## V_O near the interfaces of a HfO2/SiO2 bilayer on Si(001), bottom Si(001)/a-SiO2 interface #4, 0.9 Å into the a-SiO2, site bonded to 2 Si
HSE06 results
remark: one site in one model; one charge is only metastable; this method missed its lab check; includes rebonding
mass-weighted displacement ΔQ between charge states +1 and 0: 14.7 amu^½ Å

## removal of one neutral chlorine atom from SnCl(OH)2⁺ in vacuum to leave Sn(OH)2⁺
ωB97M-V//ωB97X-D3(BJ) results
remark: not checked against measurements
energy of dissociation at 0 K: 3.00 eV

## gas-phase dissociation Ir(MeCp)(CO)2⁺ → Ir(MeCp)(CO)⁺ + CO
ωB97M-V//ωB97X-D3(BJ) results
remark: not checked against measurements; far from the other functionals
energy of dissociation at 0 K: 2.32 eV

## Ru(EtCp)2 adsorbed on fluorinated monoclinic ZrO2(-111), with 18.0 F per nm², intact molecule, surface coverage 0.75 nm^-2
r2SCAN+rVV10 results
remark: not checked against measurements; the surface is metastable, as it has a lower form
E_slab+ads − E_slab − E_ads,free: -0.78 eV

## polar orthorhombic (Pca21) ZrO2 with Lu on 3.12% of the cation sites and Ta on 3.12% of the cation sites, stress-free, one quasi-random Zr30LuTaO64 cell, uniform polarization reversal through the tetragonal structure
r2SCAN+rVV10 results
mean distance moved by the anions relative to the cations: 0.575 Å
Z* of an anion averaged over its travel: -1.97 e

## gas-phase reaction SiCl4 + CH3OH → SiCl3OCH3 + HCl
ωB97M-V//ωB97X-D3(BJ) results
Δ_rH(298 K): -30.8 kJ mol⁻¹
free enthalpy of reaction Δ_rG at 100 °C and 1 bar: -30.6 kJ mol⁻¹
free enthalpy of reaction Δ_rG at 200 °C and 1 bar: -30.2 kJ mol⁻¹
free enthalpy of reaction Δ_rG at 300 °C and 1 bar: -29.9 kJ mol⁻¹
free enthalpy of reaction Δ_rG at 400 °C and 1 bar: -29.5 kJ mol⁻¹

## gaseous HNO3⁻, doublet, much stretched, anion of: nitric acid
ωB97X-D3(BJ) results
minimum internuclear distance r_min(N–O): 1.217 Å
minimum internuclear distance r_min(O–H): 0.965 Å

## the reaction Al(acac)(CH3)2* → Al(CH3)2* + acac* on Mo(111), acac: acetylacetonate
rev-vdW-DF2 results
remark: the barrier may be far too high, as the path may not begin at the reactant's lowest pose
Al-O bond length in the transition state (breaking bond): 2.26 Å
magnitude of the TS imaginary frequency with the slab atoms held fixed: 91 cm^-1
net Bader charge of the adsorbate at the transition state: -1.11 e
ΔZPE‡ (forward): -0.04 eV